Relaxed structures from a DFT study of a C vacancy near the interface of SiO2 on 4H-SiC(1-100)

They can include metastable forms and reference structures, such as a clean host or a free molecule. Learned potentials proposed many of the starting structures, and made any amorphous part.

A periodic cell (C159H8O138Si224, charge -2), relaxed in HSE06:
529
Lattice="12.3112 10.0772 0 -12.3112 10.0772 0 -0.1149 0.7693 25.09" pbc="T T T"
C -1.646 17.082 0.066
Si -4.688 5.146 0.203
Si 4.495 5.273 0.22
C -4.547 7.061 0.213
C -7.701 7.19 0.164
C 4.569 7.178 0.22
H -9.268 10.018 0.182
H 3.019 10.013 0.211
Si -1.606 15.233 0.234
Si 4.519 15.356 0.196
C 1.471 17.268 0.25
Si 1.458 5.281 0.343
C 1.469 7.172 0.272
Si -4.786 15.308 0.257
Si 1.457 15.393 0.31
Si -1.574 5.122 0.37
C -1.577 7.024 0.4
O 7.372 6.876 0.451
Si 3.011 2.776 1.141
C -3.169 4.478 1.107
Si -9.28 7.756 1.132
Si -6.149 7.763 1.065
C 9.138 9.658 1.147
Si 9.179 12.652 1.127
Si 3.01 12.859 1.141
C -6.288 14.633 1.101
C -0.056 14.635 1.143
C -3.204 14.674 1.101
C 6.063 14.654 1.072
Si -0.196 17.876 1.141
Si -0.031 2.63 1.167
C -0.022 4.527 1.197
C 3.008 4.668 1.214
Si -3.105 7.748 1.217
Si 6.106 7.715 1.154
Si -0.047 7.751 1.216
Si 3.026 7.755 1.175
C -9.262 9.624 1.207
C -6.141 9.65 1.179
C -3.124 9.648 1.201
C -0.091 9.632 1.221
C 3.016 9.622 1.236
C 6.143 9.606 1.159
Si -6.236 12.76 1.165
Si -3.154 12.813 1.22
Si -0.04 12.75 1.155
Si 6.06 12.766 1.177
C 3.016 14.753 1.192
C -0.042 19.753 1.155
Si -2.618 17.994 1.406
C 1.525 2.084 2.045
Si 10.709 10.188 2.046
Si -10.821 10.264 2.029
Si -7.726 10.268 2.033
Si 4.58 10.258 2.047
C -7.775 12.165 2.022
C 1.5 12.169 2.04
C 4.52 12.165 2.047
C -1.574 2.055 2.055
Si 7.654 10.239 2.056
Si -4.649 10.267 2.104
Si -1.603 10.273 2.109
Si 1.479 10.275 2.065
C 7.609 12.139 2.052
C -4.688 12.165 2.077
C -1.594 12.173 2.069
Si -6.212 5.211 2.882
Si -3.142 5.17 2.896
Si 6.078 5.208 2.914
C -6.167 7.111 2.865
C 6.086 7.106 2.93
Si -3.154 15.294 2.906
Si -0.047 15.282 2.924
C -0.008 17.15 2.91
C 3.056 17.209 2.922
Si -0.044 5.188 2.961
Si 3.022 5.242 2.974
C -3.114 7.084 2.956
C -0.039 7.093 2.97
C 3.026 7.129 2.958
Si 3.029 15.325 2.95
C -3.159 17.139 2.973
Si -1.57 17.837 3.71
Si -1.585 2.676 3.799
Si 1.499 2.697 3.819
C -4.679 4.58 3.798
C -1.599 4.575 3.817
C 4.558 4.586 3.834
Si -7.717 7.746 3.782
Si -4.654 7.724 3.814
Si -1.58 7.721 3.844
Si 1.492 7.743 3.848
Si 4.57 7.747 3.829
Si 7.646 7.724 3.809
C -10.822 9.626 3.815
C -7.723 9.633 3.814
C 1.482 9.632 3.843
C 4.574 9.632 3.832
C 7.653 9.613 3.838
Si -7.758 12.774 3.81
Si -4.673 12.778 3.836
Si -1.585 12.788 3.832
Si 1.496 12.782 3.82
Si 4.551 12.778 3.816
Si 7.641 12.763 3.803
C -4.686 14.655 3.81
C -1.601 14.662 3.805
C 1.493 14.661 3.836
C 4.571 14.671 3.812
Si 1.495 17.81 3.794
C 1.494 4.589 3.861
C -4.649 9.616 3.857
C -1.589 9.616 3.864
C 10.728 9.64 3.852
Si -0.051 0.179 4.705
C -0.042 2.078 4.706
Si -9.281 10.25 4.692
Si 9.2 10.25 4.712
Si -6.198 10.255 4.71
Si -3.118 10.256 4.739
Si -0.048 10.26 4.731
Si 3.032 10.259 4.712
Si 6.119 10.254 4.703
C -9.282 12.147 4.709
C -6.212 12.147 4.697
C 6.101 12.149 4.691
C 9.184 12.15 4.705
C -3.123 12.151 4.721
C -0.049 12.154 4.713
C 3.022 12.152 4.714
Si -4.661 5.214 5.575
Si -1.589 5.213 5.588
Si 1.49 5.22 5.626
Si 4.57 5.221 5.6
C -7.721 7.119 5.575
C -4.652 7.109 5.593
C -1.578 7.108 5.619
C 1.496 7.116 5.631
C 4.575 7.116 5.61
C 7.655 7.113 5.597
Si -4.661 15.302 5.583
Si -1.585 15.322 5.573
Si 1.488 15.303 5.601
Si 4.576 15.3 5.579
C -1.568 17.202 5.577
C 1.501 17.194 5.596
Si 6.115 12.773 6.449
Si -0.05 2.698 6.47
C -3.119 4.587 6.479
C -0.059 4.591 6.501
C 3.036 4.589 6.509
Si -6.188 7.738 6.469
Si -3.116 7.737 6.491
Si -0.047 7.737 6.51
Si 3.043 7.738 6.503
Si 6.128 7.74 6.479
C -9.274 9.625 6.477
C -6.188 9.626 6.484
C -3.108 9.626 6.51
C -0.045 9.626 6.507
C 3.031 9.626 6.494
C 6.12 9.627 6.484
C 9.202 9.627 6.495
Si -9.284 12.774 6.471
Si -6.198 12.777 6.457
Si -3.112 12.785 6.486
Si -0.051 12.786 6.477
Si 3.026 12.78 6.472
Si 9.197 12.772 6.471
C -6.202 14.664 6.471
C -3.114 14.672 6.477
C -0.058 14.672 6.489
C 3.038 14.67 6.492
C 6.11 14.663 6.461
Si -3.098 17.816 6.463
Si -0.05 17.815 6.475
Si 3.042 17.814 6.47
C -0.038 19.704 6.49
Si -7.734 10.255 7.346
C -7.734 12.15 7.327
C 4.576 12.151 7.323
C 7.654 12.151 7.346
C -1.574 2.083 7.388
C 1.482 2.074 7.355
Si -10.819 10.254 7.362
Si -4.649 10.261 7.369
Si -1.572 10.265 7.398
Si 1.492 10.261 7.378
Si 4.58 10.256 7.351
Si 7.666 10.255 7.359
Si 10.742 10.258 7.375
C -4.657 12.154 7.352
C -1.573 12.163 7.398
C 1.479 12.154 7.359
C -6.173 7.113 8.243
Si -6.195 15.3 8.232
Si -3.108 15.308 8.25
Si 6.114 15.297 8.222
Si -3.111 5.222 8.252
Si -0.062 5.221 8.277
Si 3.042 5.219 8.287
C -3.11 7.117 8.271
C -0.049 7.115 8.297
C 3.051 7.114 8.29
C 6.137 7.114 8.254
Si -0.06 15.304 8.266
Si 3.043 15.298 8.271
C -3.105 17.198 8.261
C -0.045 17.195 8.279
C 3.055 17.192 8.266
Si 1.475 2.693 9.117
C -4.664 4.591 9.088
Si -7.697 7.73 9.133
Si -4.645 7.746 9.149
Si 4.618 7.73 9.149
Si 7.674 7.746 9.147
C -10.817 9.627 9.148
C -7.721 9.614 9.116
C -4.636 9.632 9.144
C 4.589 9.613 9.123
C 7.676 9.631 9.141
Si -7.726 12.78 9.073
Si -4.654 12.785 9.113
Si 1.475 12.774 9.12
Si 4.585 12.779 9.069
Si 7.657 12.78 9.105
C -4.66 14.672 9.094
C 1.478 14.663 9.142
Si 1.503 17.817 9.138
Si -1.568 2.707 9.17
C -1.593 4.601 9.207
C 1.477 4.585 9.152
C 4.602 4.593 9.17
Si -1.591 7.746 9.185
Si 1.502 7.74 9.158
C -1.562 9.636 9.181
C 1.491 9.627 9.161
C 10.752 9.635 9.167
Si -1.567 12.791 9.18
C -1.59 14.681 9.206
C 4.6 14.669 9.159
Si -1.586 17.823 9.171
C -9.268 12.123 9.903
C 3.043 12.121 9.903
C 6.103 12.144 9.946
Si -9.258 10.225 9.993
Si 3.053 10.225 10.003
Si -6.189 10.264 9.983
Si -3.101 10.273 10.044
Si 6.126 10.261 9.984
Si 9.214 10.27 10.033
C -6.208 12.147 9.951
C -3.122 12.156 10.016
C 9.189 12.153 10.008
C -0.023 2.095 10.102
Si -0.03 10.27 10.087
C -0.022 12.173 10.109
Si -0.028 20.344 10.072
Si -4.666 5.233 10.828
Si -4.664 15.313 10.836
Si 1.473 5.234 10.913
C -7.647 7.114 10.924
C -4.636 7.133 10.938
C 1.511 7.125 10.938
C 4.668 7.115 10.943
C 7.68 7.134 10.943
Si 1.475 15.311 10.903
C 1.514 17.202 10.922
Si 4.646 5.222 10.975
Si -1.6 5.255 11.007
C -1.609 7.15 10.997
Si -1.598 15.334 11.007
Si 4.644 15.297 10.964
C -1.604 17.228 10.989
Si -9.281 12.778 11.595
Si 3.03 12.774 11.595
C 3.028 4.589 11.734
Si -6.246 12.757 11.697
Si 6.067 12.755 11.69
C 3.029 14.663 11.726
C -3.193 4.562 11.765
Si 3.107 7.695 11.773
Si -6.139 7.807 11.831
Si -0.037 7.761 11.809
Si 6.183 7.808 11.846
C -9.238 9.568 11.778
C 3.072 9.568 11.79
C -6.176 9.681 11.752
C -3.093 9.697 11.838
C 6.139 9.68 11.756
C 9.222 9.697 11.829
Si -3.105 12.764 11.782
Si 9.208 12.761 11.772
C -3.193 14.643 11.774
C 6.205 14.627 11.841
Si -0.032 17.836 11.798
Si 3.106 17.773 11.757
Si -0.018 2.75 11.914
C -0.054 4.647 11.925
Si -3.145 7.82 11.877
C -0.021 9.625 11.891
Si -0.016 12.828 11.92
C -6.105 14.629 11.85
C -0.05 14.724 11.922
Si -3.137 17.898 11.875
C -0.017 19.702 11.877
C 1.614 2.054 12.644
Si -7.723 10.282 12.632
Si 4.592 10.283 12.636
C -7.799 12.172 12.572
C -4.711 12.205 12.624
C 4.515 12.172 12.568
C 7.602 12.204 12.614
C -1.58 2.085 12.704
Si -10.737 10.225 12.674
Si 1.573 10.219 12.692
Si -4.668 10.34 12.657
Si 7.651 10.341 12.653
C 1.616 12.126 12.653
C -1.58 12.165 12.711
Si -1.552 10.293 12.794
Si 10.765 10.29 12.78
O -3.611 4.946 13.117
O -3.614 15.027 13.128
O 3.27 6.926 13.231
O 3.276 17.002 13.211
O -0.082 7.101 13.31
O -0.075 17.176 13.301
Si 2.981 5.334 13.436
Si 2.987 15.413 13.425
O -5.927 7.526 13.468
O 6.408 7.536 13.486
O -3.349 7.581 13.514
Si -5.153 14.529 13.507
Si 7.162 14.524 13.493
O -3.33 17.664 13.516
Si 0.075 5.506 13.61
Si 0.084 15.582 13.605
H -1.652 2.477 13.727
H -1.651 12.559 13.733
O 2.127 2.525 13.927
O 2.133 12.603 13.931
O -4.995 12.918 13.863
O 7.32 12.915 13.855
H -7.685 9.836 14.039
H 4.631 9.841 14.045
Si -8.544 12.86 14.104
Si 3.774 12.864 14.099
O 1.557 5.244 14.18
O -10.55 9.737 14.209
O 1.75 9.706 14.224
O -4.707 9.751 14.178
O 7.624 9.763 14.18
O 1.568 15.324 14.176
O 4 4.407 14.306
Si -4.657 8.127 14.342
O 4.009 14.489 14.295
Si 7.684 8.141 14.357
O -1.481 9.838 14.374
O 10.84 9.821 14.354
O -5.644 5.125 14.836
O -0.917 5.107 14.82
O -0.901 15.167 14.815
O -5.654 15.204 14.853
O -8.081 12.175 15.466
O 4.239 12.181 15.46
Si -10.494 9.021 15.651
Si 1.787 9.007 15.678
O 2.852 17.844 15.724
O 2.814 7.745 15.794
O -4.644 7.89 15.946
Si -1.105 9.43 15.901
O 0.296 18.616 15.944
Si -1.059 19.509 15.875
O 7.723 7.923 15.968
O 0.257 8.541 15.97
Si -0.94 4.718 16.389
O -7.168 6.439 16.427
Si -0.936 14.762 16.38
Si -6.168 15.257 16.379
Si 6.161 15.257 16.362
O -1.261 3.137 16.482
O 5.119 6.436 16.462
O -1.252 13.179 16.471
O -2.337 8.716 16.634
O -2.251 18.766 16.64
O -9.975 10.113 16.742
O 11.6 10.744 16.728
Si -8.257 7.552 16.802
O 2.323 10.11 16.751
O -0.758 10.712 16.799
Si 4.038 7.554 16.858
Si -8.079 12.927 16.897
Si 4.24 12.941 16.888
O 5.524 13.891 16.946
O -6.798 13.884 16.955
O 2.978 3.853 17.06
O 0.497 4.963 17.133
O -2.129 5.497 17.134
O -7.628 9.053 17.057
O 4.674 9.059 17.074
O 2.989 13.947 17.053
O 0.489 15.008 17.149
O -2.148 15.522 17.104
O -4.822 5.276 17.226
Si -3.792 8.406 17.271
Si 8.615 8.386 17.291
O -4.846 15.371 17.25
Si -0.582 2.055 17.472
Si -0.568 12.121 17.483
Si -8.665 10.159 17.707
Si 3.639 10.178 17.708
O 0.984 12.507 17.703
O 0.95 2.475 17.77
Si 1.58 3.966 17.84
Si 1.585 14.006 17.83
O -8.088 11.662 17.913
O 4.224 11.677 17.902
Si -3.478 5.559 18.027
O -4.49 9.697 18.026
Si -3.476 15.619 18.02
O 8.038 9.67 18.131
O 3.345 17.195 18.192
O 3.371 7.147 18.278
O -3.634 7.169 18.345
O -3.57 17.221 18.351
O -1.287 2.077 18.913
O -1.213 12.224 18.949
O -3.397 4.386 19.161
O -9.043 9.588 19.175
O 3.264 9.645 19.188
O -3.407 14.475 19.174
O 1.923 4.421 19.348
O 1.91 14.384 19.36
Si -8.829 8.013 19.538
Si 3.396 8.08 19.608
Si -4.247 10.289 19.568
O -2.68 9.867 19.674
Si 8.154 10.19 19.704
O 8.033 11.859 19.877
O -4.369 11.953 19.892
O -7.316 7.81 20.043
O 9.617 9.638 20.141
O -0.256 18.344 20.212
O 4.832 7.85 20.29
O -0.586 8.215 20.343
Si -3.677 13.438 20.418
Si 8.652 13.353 20.36
Si -0.94 2.194 20.501
O 2.101 7.706 20.465
O -5.229 9.388 20.542
Si -0.964 12.267 20.55
O 2.336 17.612 20.529
O 6.998 9.397 20.556
Si 1.285 4.408 20.837
Si -1.603 9.415 20.785
O 0.286 3.152 20.891
Si 1.298 14.424 20.859
Si -1.294 19.42 20.909
O 0.451 5.793 21.011
O 11.739 10.792 21.012
O 0.282 13.176 20.997
O 0.502 15.834 20.987
Si 0.817 17.427 21.05
O -2.279 2.867 21.098
Si 0.64 7.4 21.066
Si -6.12 8.104 21.082
O -0.736 10.757 21.093
O -2.311 12.941 21.124
Si 6.146 8.147 21.189
O -5.293 6.718 21.262
O 7.012 6.781 21.297
O 7.856 14.283 21.455
O -4.301 14.467 21.554
O 2.468 4.199 21.949
O -2.591 8.971 21.971
O 2.493 14.226 21.956
Si -4.467 5.662 22.195
Si -4.422 15.938 22.317
O -1.543 18.769 22.326
O -3.027 6.429 22.4
O -6.839 8.338 22.5
O 0.607 7.91 22.582
O 0.81 17.893 22.578
O 5.563 8.393 22.669
O -3.144 16.86 22.741
Si -2.909 7.898 23.106
O 2.927 8.883 23.139
O -9.342 9.035 23.151
Si 2.74 4.528 23.516
Si 2.747 14.583 23.521
Si -2.533 18.237 23.474
Si -7.815 8.932 23.627
O -5.006 5.481 23.718
Si 1.398 8.772 23.681
Si 4.448 8.931 23.695
O 8.736 9.33 23.732
O -11.528 10.299 23.673
O 0.772 10.29 23.722
O -7.296 10.486 23.739
Si 1.444 18.878 23.677
O 4.08 5.441 23.788
O 4.798 10.522 23.819
O 7.425 11.216 23.774
O 4.091 15.495 23.779
O -5.085 15.657 23.779
O 1.449 5.429 23.925
O -4.295 8.232 23.929
O -1.818 10.945 23.921
O -4.653 10.979 23.884
O 10.557 10.988 23.862
O 1.451 15.477 23.915
H -1.59 5.509 24.043
H -1.64 15.313 24.02
O -1.647 8.13 24.093
Si 8.964 10.948 24.411
Si -0.31 1.077 24.547
O 2.865 3.276 24.578
Si -0.329 11.105 24.596
Si -6.125 11.195 24.583
Si 6.05 11.244 24.566
Si -3.238 11.288 24.633
O 2.839 13.334 24.588
O -0.04 2.696 24.757
O -0.097 12.72 24.783
O 9.058 12.711 24.782
O -6.354 12.799 24.772
O 5.756 12.833 24.805
O -3.243 12.907 24.826
